Q: What does r2SCAN+rVV10 give for ML SnSe/Nb(110) (remark: the sheet didn't stay whole)?
A: The unrelaxed work of separation is 4.024 J/m², the spacing is 2.365 Å, the work function of the contact is 4.622 eV and the change of vacuum level on adding the sheet is -0.098 eV.

Q: What does r2SCAN+rVV10 give for monolayer h-BN on Al(110)?
A: The unrelaxed work of separation is 0.257 J/m², the spacing is 3.525 Å, the work function of the contact is 4.007 eV and the change of vacuum level on adding the sheet is -0.455 eV.